Computed values

We ran r2SCAN+rVV10 on Co5PtSe12 (C2/m, monoclinic) and found that its 3d orbital population per Co atom (occupied states) is 7.7, its EF-referenced center of mass of the occupied Co 3d partial DOS is -1.67 eV, its 5d orbital population per Pt atom (occupied states) is 8.4, its EF-referenced center of mass of the occupied Pt 5d partial DOS is -4.07 eV, its 4p orbital population per Se atom (occupied states) is 4.3 and its EF-referenced center of mass of the occupied Se 4p partial DOS is -3.38 eV. We ran r2SCAN meta-GGA on TaRu3 (I4/mmm, tetragonal) and found that its 5d orbital population per Ta atom (occupied states) is 3.8, its EF-referenced center of mass of the occupied Ta 5d partial DOS is -2.93 eV, its 4d orbital population per Ru atom (occupied states) is 7.2 and its EF-referenced center of mass of the occupied Ru 4d partial DOS is -2.70 eV.